DFT results

bare Pt(111) slab, surface Pt atom (bonded to 9 Pt, and to C of the adsorbate; 0.2 Å above the adsorbate-free surface's top heavy atom; one of 2 alike) beside reacted AlMe3 (split into CH3Al (on Pt) and 2 × CH3 (on Pt)), 0.94 nm⁻² coverage
functional: r²SCAN on r²SCAN+rVV10 geometries
remark: other products may be lower
Bader charge of Pt (ground state): 0.07 e
Bader charge of Pt (with the core hole, counting its charge): 0.09 e